Simulation summary

HSE06 run on CaCo3B [No. 221] (remark: doubtful) finished: heat of formation = 0.01 eV atom⁻¹
r2SCAN run on Cs2InGaSe4 [No. 5] finished: heat of formation = -1.14 eV atom⁻¹
SevenNet-l3i5 (machine-learned potential) run on Na3In2GaO6 [No. 12] finished: heat of formation = -1.62 eV atom⁻¹
PBEsol run on RbNaZnS2 [No. 15] finished: heat of formation = -1.03 eV atom⁻¹
r2SCAN run on CuAl3N2S2 [No. 115] finished: heat of formation = -1.15 eV atom⁻¹
PET-OMAD-S (machine-learned potential) run on Ga4NP2Bi [Pmm2] finished: heat of formation = -0.11 eV atom⁻¹
HSE06 run on La4N3 [No. 221] finished: heat of formation = -1.15 eV atom⁻¹
SevenNet-0+D3(BJ) (machine-learned potential) run on BaPbHf2O6 [No. 44] finished: heat of formation = -3.09 eV atom⁻¹